According to r²SCAN, HfSiO4 (P4/nbm, no. 125) (remark: doubtful: two programs disagree under PBEsol) has a formation enthalpy of -3.3 eV/atom. Measurements on HfSiO4 (hafnon (zircon structure), I41/amd) find a formation enthalpy of -2050.6 kJ/mol (298 K, drop solution calorimetry). According to r²SCAN, Ta2MoN3 (P-62c, no. 190) has a formation enthalpy of -1.0 eV/atom. At the vdW-DF3-opt2 level, Ag3TlTiS4 (P-43m, no. 215) shows a formation enthalpy of -0.6 eV/atom. At the LDA level, ordered Na3AlAs1.5P0.5 (Cm, no. 8) shows a formation enthalpy of -0.6 eV/atom. According to GGA-PBEsol, NbFeNiSi2 (I-4m2) has a formation enthalpy of -0.6 eV/atom. According to r2SCAN+D3(BJ), InGa3AlSb5 (R3m) has a formation enthalpy of -0.2 eV/atom. At the WC level, AlB2-type YB2 shows a formation enthalpy of -0.6 eV/atom. At the GGA-PBEsol level, AuAlO2 (Pna21) shows a formation enthalpy of -1.7 eV/atom. According to AM05, ZrGe2 (Fddd, no. 70) (remark: doubtful: it includes the strain energy of another functional's geometry) has a formation enthalpy of -0.6 eV/atom. According to SevenNet-l3i5+D3(BJ) (machine-learned potential), YScIn2N4 (P4mm, no. 99) has a formation enthalpy of -0.9 eV/atom. According to MACE-MPA-0 (machine-learned potential), SmSb2O4Br (P4/mmm) has a formation enthalpy of -2.1 eV/atom. At the r²SCAN level, In4Al2NSbAs4 (Pm, no. 6) shows a formation enthalpy of -0.3 eV/atom.